Simulation summary

Q: What does r2SCAN give for VMnFe4Si2 in P4/mmm, #123 (elements: metals)?
A: The formation energy of the most stable exchange antisite pair is -0.14 eV.

Task: estimate the r2SCAN result for wurtzite-stannite Cu2MgSnS4.
Answer: ρ 4.01 g cm⁻³, E_hull (compound itself excluded from the hull) 22 meV atom⁻¹ and energy of cohesion 3.80 eV/atom

Task: estimate the r²SCAN+rVV10 result for CaTlBi2(1 0 0) surface in P4/mmm, #123.
Answer: work function Φ 4.0 eV

Q: What does r²SCAN+rVV10 give for ThWSi2(2 1 0) surface in Pnma, #62?
A: The work function Φ is 4.0 eV.